Computed values

crystal; system; method; result
GaN(0001), with H on three in four of the top Ga atoms; recoil ejection of H from the surface, kick along the outward normal to the H atom, which has 1 H-Ga bond to the surface and is outermost, 1.05 nm² cell at 0 K, one trajectory after a recoil of 3.63 eV; r2SCAN molecular dynamics; "rise of the H (at 2.15 fs) 0.53 Å; rise of the H (at 4.93 fs) 1.06 Å; rise of the H (at 9.04 fs) 1.58 Å; rise of the H (at 13.83 fs) 2.02 Å"
initially bare Si(100), with buckled dimers (p(2×2)), then modified (added H: 13.5 per nm²); recoil ejection of H from the surface, kick along the outward normal to the H atom, which has 1 H-Si bond to the surface and is outermost, 1.18 nm² cell at 0 K, one trajectory after a recoil of 4.337 eV; r2SCAN molecular dynamics; "rise of the H (at 1.93 fs) 0.54 Å; rise of the H (at 4.19 fs) 1.06 Å; rise of the H (at 7.17 fs) 1.55 Å; rise of the H (at 11.07 fs) 2.01 Å; rise of the H (at 17.61 fs) 2.55 Å"